Simulation summary

AlRhO3 (aluminum rhodium oxide) [C2/m, no. 12]; DFT (r2SCAN); density ρ: 5.60 g/cm3; formation energy with respect to competing phases: 91 meV per atom; cohesive energy: 5.54 eV per atom
Ca2Se7O16 [P1]; DFT (r2SCAN); density ρ: 3.54 g/cm3; formation energy with respect to competing phases: 47 meV per atom; cohesive energy: 3.90 eV per atom
beta-Sr2VO4; r²SCAN+U; density ρ: 4.67 g/cm3; formation energy with respect to competing phases: 8 meV per atom
Cs4BaSr3As4O12 [P3, no. 143]; DFT (r2SCAN); density ρ: 4.65 g/cm3; formation energy with respect to competing phases: -13 meV per atom; cohesive energy: 4.52 eV per atom
TiTa2N3 (titanium tantalum nitride) [P63/mmc, no. 194]; DFT (r2SCAN); density ρ: 12.12 g/cm3; formation energy with respect to competing phases: 54 meV per atom; cohesive energy: 7.33 eV per atom; DOS(E_F): 0.27 per eV per atom
KVTeO6 [Cc, no. 9]; r²SCAN+U; density ρ: 4.18 g/cm3; formation energy with respect to competing phases: 8 meV per atom
CuTaO3 (copper tantalum oxide) [R-3c, no. 167]; r²SCAN+U; density ρ: 8.78 g/cm3
Na2AuP (sodium gold phosphide) [P63/mmc, no. 194]; hybrid DFT (HSE06); density ρ: 5.71 g/cm3; formation energy with respect to competing phases: 130 meV per atom
Sn2SbTe2 [R-3m, no. 166]; r²SCAN+rVV10; density ρ: 6.31 g/cm3; formation energy with respect to competing phases: 30 meV per atom; cohesive energy: 3.14 eV per atom; DOS(E_F): 0.10 per eV per atom
Ca2ZnAs2 (calcium zinc arsenide) [Cmc21, no. 36]; DFT (r2SCAN); density ρ: 4.14 g/cm3; formation energy with respect to competing phases: -69 meV per atom; cohesive energy: 3.44 eV per atom
ordered W0.5Mo0.5O3 [P21/c, no. 14]; r²SCAN+U; density ρ: 5.82 g/cm3; formation energy with respect to competing phases: 4 meV per atom
intermetallic CaZr2RuIn2 [P4/mmm, no. 123]; DFT (r2SCAN); density ρ: 6.99 g/cm3; cohesive energy: 4.58 eV per atom; DOS(E_F): 0.375 per eV per atom
Hf3NbN4 [Pm-3m]; DFT (r2SCAN); density ρ: 12.50 g/cm3; formation energy with respect to competing phases: 81 meV per atom; cohesive energy: 7.32 eV per atom; DOS(E_F): 0.36 per eV per atom
ordered PaGe0.5Si2.5 [P4/mmm, no. 123]; DFT (r2SCAN); density ρ: 7.96 g/cm3; formation energy with respect to competing phases: 52 meV per atom; cohesive energy: 5.34 eV per atom; DOS(E_F): 0.58 per eV per atom
Na3AgCu4O8 [Pmm2]; r²SCAN+U; density ρ: 4.48 g/cm3; formation energy with respect to competing phases: 50 meV per atom
intermetallic Y3Zr2In3 [P63/mcm, no. 193]; DFT (r2SCAN); density ρ: 6.21 g/cm3; formation energy with respect to competing phases: 45 meV per atom; cohesive energy: 4.33 eV per atom; DOS(E_F): 0.80 per eV per atom
TlBa2F7 (thallium barium fluoride) [P21/c, no. 14]; r²SCAN+rVV10; density ρ: 6.29 g/cm3; formation energy with respect to competing phases: -29 meV per atom; cohesive energy: 4.72 eV per atom
YHfTaB6 (yttrium hafnium tantalum boride) [P6mm, no. 183]; DFT (r2SCAN); density ρ: 9.28 g/cm3; formation energy with respect to competing phases: 17 meV per atom; cohesive energy: 7.04 eV per atom; DOS(E_F): 0.12 per eV per atom
Pt2TiO6 [P-31m]; DFT (r2SCAN); density ρ: 9.35 g/cm3; formation energy with respect to competing phases: 93 meV per atom; cohesive energy: 5.11 eV per atom
ScTi3C3 (scandium titanium carbide) [Pm-3m, no. 221]; DFT (r2SCAN); density ρ: 4.39 g/cm3; cohesive energy: 6.44 eV per atom; DOS(E_F): 0.59 per eV per atom
BaSrBiZnO6 [F-43m, no. 216]; DFT (r2SCAN); density ρ: 7.15 g/cm3; formation energy with respect to competing phases: 105 meV per atom; cohesive energy: 4.34 eV per atom; DOS(E_F): 0.55 per eV per atom
Sr2LaV2O7 (strontium lanthanum vanadium oxide) [I4/mmm, no. 139]; DFT (r2SCAN); density ρ: 5.82 g/cm3; formation energy with respect to competing phases: 7 meV per atom; cohesive energy: 6.22 eV per atom; DOS(E_F): 0.27 per eV per atom
BaCaTaN3 [C2/c]; DFT (r2SCAN); density ρ: 6.24 g/cm3; formation energy with respect to competing phases: 47 meV per atom; cohesive energy: 5.76 eV per atom
PdSi3P4 [P-43m, no. 215]; DFT (r2SCAN); density ρ: 3.57 g/cm3; cohesive energy: 4.15 eV per atom
Na8Pd4TeS7 [P1, no. 1]; rev-vdW-DF2; density ρ: 3.84 g/cm3; formation energy with respect to competing phases: 26 meV per atom
La2ScAlO6 (lanthanum scandium aluminum oxide) [R-3, no. 148]; DFT (r2SCAN); density ρ: 6.14 g/cm3; formation energy with respect to competing phases: 19 meV per atom; cohesive energy: 6.96 eV per atom
GaAl2C (gallium aluminum carbide) [P3m1, no. 156]; DFT (PBEsol); density ρ: 4.06 g/cm3; formation energy with respect to competing phases: 28 meV per atom; DOS(E_F): 0.15 per eV per atom
ordered Mg0.5Zn0.5Br2 [P2/m, no. 10]; DFT (r2SCAN); density ρ: 4.17 g/cm3; cohesive energy: 2.76 eV per atom
trigonal hafnium molybdate [P-31c, no. 163]; r²SCAN+rVV10; density ρ: 4.96 g/cm3; formation energy with respect to competing phases: 22 meV per atom; cohesive energy: 6.33 eV per atom
intermetallic Ga4Al5 [R-3m, no. 166]; DFT (r2SCAN); density ρ: 4.58 g/cm3; formation energy with respect to competing phases: 52 meV per atom; cohesive energy: 3.21 eV per atom; DOS(E_F): 0.37 per eV per atom
TmBO3 [C2/c]; DFT (r2SCAN); density ρ: 7.25 g/cm3; formation energy with respect to competing phases: -56 meV per atom
Ga5Si2As5Se4 [C2]; r²SCAN+rVV10; density ρ: 4.79 g/cm3; formation energy with respect to competing phases: 53 meV per atom; cohesive energy: 3.59 eV per atom